Simulation summary

Task: estimate the RPBE ΔSCF on r2SCAN+rVV10 geometries result for a C atom (bonded to H and 2 C, and to Mo of the surface; one of 2 alike) of intact adsorbed HfCp2Me2 on Mo(110) (clean surface) (surface coverage 0.89 nm⁻²) (remark: not checked against measurements; partly dissociated, with a bond stretched by over 18%; at best metastable, as a reacted form is lower).
Answer: core-level C 1s binding-energy shift (relative to C bonded to H, 2 C and Hf in gaseous HfCp2Me2, after adding the adsorbate-free surface's work function) -1.57 eV

Q: What does PBEsol ΔSCF on r2SCAN+rVV10 geometries give for a C atom (bonded to 3 H and Si) of intact adsorbed SiH3Me on bare Cu(111) (coverage 1.14 per nm²) (remark: not checked against measurements)?
A: The core-level C 1s binding-energy shift (relative to C bonded to 3 H and Si in gaseous SiH3Me, after adding the adsorbate-free surface's work function) is -1.56 eV.

Q: What does r2SCAN ΔSCF on r2SCAN+rVV10 geometries give for a C atom (in C4H11HfN2; bonded to 3 H and N; one of 3 alike) of the adsorbed product of the step O-Hf(NMe2)3* → O-Hf(NMe2)(NMeCH2)* + HNMe2 (earlier: Hf(NMe2)4 binds at O-H and loses NMe2 as HNMe2) on HfO2(-111) (monoclinic, hydroxylated, 2.3 terminal OH nm⁻² + 2.3 bridging OH nm⁻²) (surface coverage 0.76 nm⁻²) (remark: not checked against measurements; the product may have lower forms)?
A: The C 1s core-level shift with respect to C bound to 3 H and N in gas-phase Hf(NMe2)4 is -0.42 eV, the initial-state contribution to the C 1s core-level shift relative to C bonded to 3 H and N in gas-phase Hf(NMe2)4 is 0.68 eV and the final-state (FS) term of the C 1s CLS vs. C coordinated by 3 H and N in a free TDMAH molecule is -1.10 eV.

Task: estimate the RPBE ΔSCF on r2SCAN+rVV10 geometries result for a C atom (in C2H6Ga; bonded to 3 H and Ga; one of 2 alike) of the adsorbed product of the step GaMe3 → GaMe2* + Me* on Ir(111) (clean surface) (surface coverage 0.98 nm⁻²) (remark: not checked against measurements; the product may have lower forms).
Answer: C 1s core-level shift (CLS) referenced to C with 3 H and one Ga as bonded neighbors in the free TMGa molecule, corrected by adding the work function of the adsorbate-free surface -1.44 eV

Q: What does HSE06 ΔSCF on r2SCAN+rVV10 geometries give for a C atom (in a molecule with no bond to the surface; bonded to 3 H and C; one of 4 alike) of intact adsorbed SiH3(NiPr2) on amorphous SiO2 with 4.1 OH per nm² (coverage 0.69 per nm²) (remark: not checked against measurements; one small patch, and a learned potential made the glass; the surface is metastable, as it has a lower form; at best metastable, as a reacted form is lower)?
A: The C 1s XPS chemical shift referenced to the C atom bonded to C and 3 H in the free SiH3(NiPr2) molecule is 0.18 eV.

Task: estimate the RPBE ΔSCF on r2SCAN+rVV10 geometries result for a C atom (bonded to 3 H and C) of intact adsorbed EtSH on bare Pnma-NiSi(010) (shortest cell edge along b) (surface coverage 0.89 nm⁻²) (remark: not checked against measurements; the thin slab distorts; the surface is metastable, as it has a lower form; at best metastable, as a reacted form is lower; the hole is probably overscreened in this small cell).
Answer: core-level C 1s binding-energy shift (relative to C bonded to 3 H and C in gaseous EtSH, after adding the adsorbate-free surface's work function) -1.14 eV

Task: estimate the r2SCAN ΔSCF on r2SCAN+rVV10 geometries result for a C atom (bonded to H and 2 C, and to Rh of the surface; one of 2 alike) of intact adsorbed pyrrole on Rh(111) (clean surface) (surface coverage 1.01 nm⁻²) (remark: not checked against measurements).
Answer: core-level C 1s binding-energy shift (relative to C bonded to H and 2 C in gaseous pyrrole, after adding the adsorbate-free surface's work function) -0.27 eV, initial-state part of the C 1s shift (relative to C bonded to H and 2 C in gaseous pyrrole, after adding the adsorbate-free surface's work function) 2.81 eV and final-state (screening) part of the C 1s shift (relative to C bonded to H and 2 C in gaseous pyrrole, after adding the adsorbate-free surface's work function) -3.08 eV

Q: What does PBEsol ΔSCF on r2SCAN+rVV10 geometries give for a C atom (bonded to 2 H, N and C; one of 2 alike) of intact adsorbed SiMe3(NEt2) on (0001) face of ruthenium with 25% of its hcp hollows filled by oxygen in a 2×2 superstructure (surface coverage 0.99 nm⁻²) (remark: not checked against measurements)?
A: The core-level C 1s binding-energy shift (relative to C bonded to 2 H, N and C in gaseous SiMe3(NEt2), after adding the adsorbate-free surface's work function) is -0.59 eV.

Q: What does PBEsol ΔSCF on r2SCAN+rVV10 geometries give for a C atom (bonded to 3 H and N; one of 8 alike) of intact adsorbed Ti(NMe2)4 on bare CoSi2(111), ending in a Si-Co-Si trilayer (coverage 0.91 per nm²) (remark: not checked against measurements)?
A: The ΔE_B(C 1s) vs. gas-phase Ti[N(CH3)2]4 (C bonded to 3 H and N) after adding Φ of the adsorbate-free surface to the Fermi-referenced E_B is -0.17 eV.

Task: estimate the HSE06 ΔSCF on r2SCAN+rVV10 geometries result for a C atom (in C2H6Si; bonded to 3 H and Si; C-Si 1.86 Å) of the adsorbed product of the step O-H* + O-SiMe2(NMe2)* → (O)2SiMe2* + HNMe2 (earlier: SiMe2(NMe2)2 binds at O-H and loses NMe2 as HNMe2) on amorphous InGaZnO4 with 6.9 OH per nm² (coverage 0.86 per nm²) (remark: not checked against measurements; one small patch, and a learned potential made the glass; the surface is metastable, as it has a lower form; the product may have lower forms).
Answer: C 1s photoemission peak shift on the binding-energy scale, taking C coordinated to 3 H and one Si in vapor-phase SiMe2(NMe2)2 as zero -0.76 eV

Q: What does r2SCAN ΔSCF on r2SCAN+rVV10 geometries give for a C atom (bonded to 3 H and O; one of 4 alike) of intact adsorbed Ti(OMe)4 on bare (110) face of NiAl (surface coverage 1.08 nm⁻²) (remark: not checked against measurements)?
A: The core-level C 1s binding-energy shift (relative to C bonded to 3 H and O in gaseous Ti(OMe)4, after adding the adsorbate-free surface's work function) is -0.72 eV, the initial-state part of the C 1s shift (relative to C bonded to 3 H and O in gaseous Ti(OMe)4, after adding the adsorbate-free surface's work function) is 1.30 eV and the final-state (screening) part of the C 1s shift (relative to C bonded to 3 H and O in gaseous Ti(OMe)4, after adding the adsorbate-free surface's work function) is -2.02 eV.

Task: estimate the r2SCAN ΔSCF on r2SCAN+rVV10 geometries result for a C atom (bonded to O and Ru, and to Ti of the surface; one of 2 alike) of intact adsorbed tricarbonyl(2,3-dimethylbutadiene)ruthenium on bare TiN(100) (coverage 0.86 per nm²) (remark: not checked against measurements).
Answer: shift in carbon 1s binding energy, after adding the work function of the surface without adsorbates, from that of carbon bonded to oxygen and ruthenium in Ru(dmbd)(CO)3 vapor -4.79 eV, initial-state part of the C 1s shift (relative to C bonded to O and Ru in gaseous Ru(dmbd)(CO)3, after adding the adsorbate-free surface's work function) -1.34 eV and final-state (screening) part of the C 1s shift (relative to C bonded to O and Ru in gaseous Ru(dmbd)(CO)3, after adding the adsorbate-free surface's work function) -3.45 eV

Q: What does r2SCAN ΔSCF on r2SCAN+rVV10 geometries give for a C atom (bonded to 3 H and C; one of 2 alike) of intact adsorbed ZnEt2 on surface-hydroxylated (0001) α-Al2O3 (areal density of bridging OH = 15.3 nm⁻²) (surface coverage 0.73 nm⁻²) (remark: not checked against measurements)?
A: The core-level C 1s binding-energy shift (relative to C bonded to 3 H and C in gaseous ZnEt2) is -1.47 eV, the initial-state part of the C 1s shift (relative to C bonded to 3 H and C in gaseous ZnEt2) is -0.56 eV and the final-state (screening) part of the C 1s shift (relative to C bonded to 3 H and C in gaseous ZnEt2) is -0.91 eV.

Q: What does HSE06 ΔSCF on r2SCAN+rVV10 geometries give for a C atom (in C5H9O2; bonded to H and 2 C) of reacted acetylacetone (enol) (turned into C5H9O2 (with H from the slab, on Si)) on fully H-covered Si(110) (one terminal H per top Si) (surface coverage 0.80 nm⁻²) (remark: not checked against measurements; other products may be lower)?
A: The shift in carbon 1s binding energy from that of carbon bonded to hydrogen and 2 carbon atoms in acetylacetone vapour is -1.43 eV.

Q: What does r2SCAN ΔSCF on HSE06 geometries give for a C atom (bonded to 1 H at 1.08 Å and 3 Si at 1.85 to 1.89 Å; bonded to the added H; 2.2 Å into the 4H-SiC from the interface) at a Si vacancy with added 4 H (charge 0; 1.9 Å into the 4H-SiC from the interface) in a stack of SiO2/4H-SiC(11-20) structure after nitridation (remark: atoms' shifts narrowly missed their lab check; one small model of the interface)?
A: The ΔE_B(C 1s) relative to the mean E_B inside the 4H-SiC without the defect is 0.14 eV.

Task: estimate the RPBE ΔSCF on r2SCAN+rVV10 geometries result for a C atom (bonded to F, and to 2 Ru of the surface) of intact adsorbed CF on bare (110) face of RuAl (surface coverage 1.00 nm⁻²) (remark: not checked against measurements; at best metastable, as a reacted form is lower).
Answer: C 1s chemical shift from carbon bonded to 4 H in the free CH4 molecule, vacuum-referenced by adding the adsorbate-free surface's work function -0.78 eV

Q: What does r2SCAN ΔSCF on r2SCAN+rVV10 geometries give for a C atom (in C5H7O2; bonded to 3 H and C; one of 2 alike) of reacted acetylacetone (enol) (split into C5H7O2 (on Ga) and H (on O)) on clean β-Ga2O3(010) surface (surface coverage 0.73 nm⁻²) (remark: not checked against measurements; the surface is metastable, as it has a lower form; other products may be lower)?
A: The ΔE_B(C 1s) relative to C bound to 3 H and C (non-H neighbor at 1.50 Å) in the free Hacac molecule is 0.20 eV, the initial-state part of the C 1s shift (relative to C bonded to 3 H and C in gaseous Hacac, 1.50 Å from its heavy neighbour) is 1.31 eV and the final-state (screening) part of the C 1s shift (relative to C bonded to 3 H and C in gaseous Hacac, 1.50 Å from its heavy neighbour) is -1.11 eV.

Q: What does PBEsol ΔSCF on r2SCAN+rVV10 geometries give for a C atom (bonded to 3 H and C) of intact adsorbed acetic acid on bare Si0.5Ge0.5(100), with buckled dimers (p(2×2)) (coverage 0.82 per nm²) (remark: not checked against measurements; one random arrangement of the alloy; less sure, as electrons probably drifted into a level that the hole pulls down)?
A: The C 1s XPS chemical shift referenced to the C atom bonded to C and 3 H in the free AcOH molecule is -0.35 eV.

Task: estimate the PBEsol ΔSCF on r2SCAN geometries result for the C_i–O_i complex in 4H-carborundum (P6_3mc, hexagonal) (4H polytype, charge 0, on the C site with 4 Si at 1.88 to 1.90 Å, atom: C with 2 C at 1.52 to 1.53 Å and 2 Si at 1.72 to 2.01 Å, part of the defect) (remark: such values missed their lab check).
Answer: C 1s core-level binding energy shift relative to the average over C sites in the perfect crystal -0.29 eV